{"compound": "C24H24Cl6Cu2N4O8", "space_group": "P-1", "method": "r2SCAN+rVV10", "principal EFG component V_zz at the Cu site [×10²¹ V/m²]": -17.6, "η_Q(Cu)": 0.03, "Cu quadrupolar coupling constant C_Q (absolute value) [MHz]": 93.5, "highest Cu NQR frequency [MHz]": 46.8}
{"compound": "HoRhSi", "space_group": "Pnma", "method": "r²SCAN", "principal EFG component V_zz at the Rh site [×10²¹ V/m²]": 4.97, "η_Q(Rh)": 0.43, "principal EFG component V_zz at the Si site [×10²¹ V/m²]": 1.66, "η_Q(Si)": 0.03}
{"compound": "hexagonal Ge2Sb2Te5", "space_group": "P-3m1", "method": "r2SCAN+rVV10", "principal EFG component V_zz at the Ge site [×10²¹ V/m²]": 0.28, "η_Q(Ge)": 0.00, "Ge quadrupolar coupling constant C_Q (absolute value) [MHz]": 1.32, "highest Ge NQR frequency [MHz]": 0.220, "principal EFG component V_zz at the Sb site [×10²¹ V/m²]": 0.58, "η_Q(Sb)": 0.00}
{"compound": "BaPdCuSi", "space_group": "R3m", "method": "r²SCAN", "principal EFG component V_zz at the Si site [×10²¹ V/m²]": 2.48, "η_Q(Si)": 0.00}
{"compound": "KCaRhH₆", "space_group": "F4̄3m", "method": "r²SCAN", "principal EFG component V_zz at the K site [×10²¹ V/m²]": 0.00, "principal EFG component V_zz at the Ca site [×10²¹ V/m²]": 0.00, "principal EFG component V_zz at the Rh site [×10²¹ V/m²]": 0.00, "principal EFG component V_zz at the H site [×10²¹ V/m²]": 0.98, "η_Q(H)": 0.03, "H quadrupolar coupling constant C_Q (absolute value) [MHz]": 0.068}
{"compound": "LaMnNiGe₂", "space_group": "I4̄m2", "method": "r²SCAN", "principal EFG component V_zz at the La site [×10²¹ V/m²]": -0.22, "η_Q(La)": 0.00, "La quadrupolar coupling constant C_Q (absolute value) [MHz]": 1.12, "highest La NQR frequency [MHz]": 0.240, "principal EFG component V_zz at the Mn site [×10²¹ V/m²]": 0.18, "η_Q(Mn)": 0.00}
{"compound": "C₁₂H₁₇N₃O₂S", "space_group": "P1̄", "method": "r2SCAN+rVV10", "principal EFG component V_zz at the S site [×10²¹ V/m²]": -20.5, "η_Q(S)": 0.96, "S quadrupolar coupling constant C_Q (absolute value) [MHz]": 34.5, "highest S NQR frequency [MHz]": 19.7}
{"compound": "Li2Ba3UO6", "space_group": "C2/m", "method": "r2SCAN+U", "principal EFG component V_zz at the Li site [×10²¹ V/m²]": 0.35, "η_Q(Li)": 0.04, "Li quadrupolar coupling constant C_Q (absolute value) [MHz]": 0.340, "highest Li NQR frequency [MHz]": 0.170}
{"compound": "Mn₂TaAl", "space_group": "P4/mmm", "method": "r²SCAN", "principal EFG component V_zz at the Mn site [×10²¹ V/m²]": -3.35, "η_Q(Mn)": 0.78, "Mn quadrupolar coupling constant C_Q (absolute value) [MHz]": 26.7, "highest Mn NQR frequency [MHz]": 7.32, "principal EFG component V_zz at the Ta site [×10²¹ V/m²]": -7.92, "η_Q(Ta)": 0.00}
{"compound": "Ti₄MnPd₁₅", "space_group": "P4/mmm", "method": "r²SCAN", "principal EFG component V_zz at the Mn site [×10²¹ V/m²]": 0.76, "η_Q(Mn)": 0.00, "Mn quadrupolar coupling constant C_Q (absolute value) [MHz]": 6.05, "highest Mn NQR frequency [MHz]": 1.81}
{"compound": "BaGaSn", "space_group": "P-6m2", "method": "r²SCAN", "principal EFG component V_zz at the Ba site [×10²¹ V/m²]": 2.24, "η_Q(Ba)": 0.00, "Ba quadrupolar coupling constant C_Q (absolute value) [MHz]": 12.8, "highest Ba NQR frequency [MHz]": 6.40, "principal EFG component V_zz at the Ga site [×10²¹ V/m²]": -1.50, "η_Q(Ga)": 0.00}
{"compound": "NaCrGeS3", "space_group": "P21/m", "method": "r2SCAN+rVV10", "principal EFG component V_zz at the Na site [×10²¹ V/m²]": -0.66, "η_Q(Na)": 0.53, "Na quadrupolar coupling constant C_Q (absolute value) [MHz]": 1.66, "highest Na NQR frequency [MHz]": 0.867, "principal EFG component V_zz at the Cr site [×10²¹ V/m²]": 0.43, "η_Q(Cr)": 0.49}
{"compound": "Cu₃V(PO₄)₄", "space_group": "Pm", "method": "r²SCAN", "principal EFG component V_zz at the V site [×10²¹ V/m²]": 7.60, "η_Q(V)": 0.39, "V quadrupolar coupling constant C_Q (absolute value) [MHz]": 9.56, "highest V NQR frequency [MHz]": 2.02}
{"compound": "Nb₄Fe₂C", "space_group": "Fd3̄m", "method": "r²SCAN", "principal EFG component V_zz at the Fe site [×10²¹ V/m²]": -1.96, "η_Q(Fe)": 0.42, "principal EFG component V_zz at the C site [×10²¹ V/m²]": 0.07, "η_Q(C)": 0.99}
{"compound": "Ba₂BiSbO₆", "space_group": "Pn3̄", "method": "r²SCAN", "principal EFG component V_zz at the Bi site [×10²¹ V/m²]": -0.078, "η_Q(Bi)": 0.00, "Bi quadrupolar coupling constant C_Q (absolute value) [MHz]": 0.793, "highest Bi NQR frequency [MHz]": 0.132, "principal EFG component V_zz at the Sb site [×10²¹ V/m²]": 0.018, "η_Q(Sb)": 0.00}
{"compound": "CoPt₃", "space_group": "P4/mmm", "method": "r²SCAN", "principal EFG component V_zz at the Co site [×10²¹ V/m²]": -6.40, "η_Q(Co)": 0.00, "Co quadrupolar coupling constant C_Q (absolute value) [MHz]": 65.0, "highest Co NQR frequency [MHz]": 13.9}